DFT results

* Ca₂NiPt₄Sn₃ in P-4m2: DFT-r2SCAN Im ε_inter at ħω = 0.5 eV 84, Im ε_inter at ħω = 0.75 eV 42, Im ε_inter at ħω = 1 eV 33, Im ε_inter at ħω = 1.25 eV 31, Im ε_inter at ħω = 1.5 eV 22, Im ε_inter at ħω = 2 eV 15
* CsYGe₂Cl₈ in P-1: r2SCAN+rVV10 cesium 5p occupation number per atom 6.0, normalized first moment of the occupied Cs 5p projected density of states about the VBM -6.40 eV, yttrium 4d occupation number per atom 1.6, germanium 4s occupation number per atom 1.9, normalized first moment of the occupied Ge 4s projected density of states about the VBM -5.10 eV, germanium 4p occupation number per atom 1.6
* BaMo₂(P₂O₇)₂ in C2/c: r2SCAN+U magnetization M 0.14 μB/atom
* orthorhombic Sc₂W₃O₁₂: r2SCAN shifted to the HSE06 gap RI (long-wavelength limit) 1.78, high-frequency relative permittivity 3.17, real refractive index (589 nm) 1.81, optical birefringence (λ → ∞) 0.009, optical birefringence at 589 nm 0.010, reciprocal dispersive power 34
* Sc₆Pd₅ in Cmmm: DFT-r2SCAN Im ε_inter at ħω = 3 eV 5.6, Im ε_inter at ħω = 5 eV 13
* Sc₂RuAg in P4/mmm: DFT-r2SCAN elastic stiffness C11 203 GPa, elastic stiffness C12 65.9 GPa, elastic stiffness C13 80.5 GPa, elastic stiffness C33 123 GPa, elastic stiffness C44 48.4 GPa, elastic stiffness C66 35.7 GPa
* TiIrZn₂ in Pmmn: DFT-r2SCAN modulus of the zinc nuclear quadrupole coupling e²Qq/h 9.14 MHz, highest-frequency Zn NQR line 2.62 MHz
* Tl₉BiTe₆ in I4/m: r2SCAN+rVV10 average Bader volume of Tl 29.2 Å^3, average Bader volume of Bi 26.3 Å^3, average Bader volume of Te 38.3 Å^3
* Cs2CaMgAs2 in Ibam: r2SCAN+rVV10 shortest Mg–As distance 2.76 Å, shortest Ca–As distance 2.92 Å, shortest Cs–As distance 3.64 Å
* CsBiHg₂S₄ in I222: r2SCAN+rVV10 calculated min. direct gap 1.67 eV, calculated band gap including spin-orbit coupling 1.31 eV
* Ca₃AgAu₂ in Cmmm: DFT-r2SCAN real permittivity ε′ at 633 nm -5.8, optical dielectric constant (imaginary part, 633 nm) 8.0
* NaPdPtO₄ in Imma: DFT-r2SCAN magnetization M 0.00 μB/atom
* K₃Tl₃SrI₈ in R-3m: r2SCAN+rVV10 normalized first moment of the occupied I 5p projected density of states about the VBM -1.18 eV
* CaPt6CuB2 in P6/mmm: DFT-r2SCAN spectral width of the indefinite-permittivity range 0.00 eV, interband ε_2 averaged over 800–2500 nm 32
* LiErW₂O₈ in P2/c: GW (G0W0@r2SCAN) (remark: 4f levels left out) calculated energy band gap 5.66 eV
* YBiNi₂O₆ in R3: r2SCAN+U K/μ 2.23, P-wave velocity V_P 5.79 km/s, transverse elastic wave velocity v_t 3.07 km/s, v_m 3.43 km/s, Debye temp. 446 K, minimum lattice thermal conductivity κ_min 1.3 W/(m K)